First-principles data

Q: What does DFT-r2SCAN give for a Zn atom (bonded to 4 O; to 5 O without the defect; 3.17 Å from the defect) at interstitial H (charge +1; as a hydroxyl; nearest metals Zn at 2.4 Å, Ga at 2.4 Å, Ga at 2.5 Å, Zn at 2.6 Å and Ga at 2.7 Å) in amorphous GaZnO_x (Ga/Zn = 2/1) (remark: not checked against measurements; a learned potential made the glass; without the cell's charged background, about 0.2 eV higher per unit of positive charge; with the core hole its sign may differ)?
A: The initial-state Zn 1s binding-energy shift (relative to its element's mean in the defect-free film) is 0.38 eV and the initial-state Zn 1s binding-energy shift (relative to the same atom without the defect) is 0.18 eV.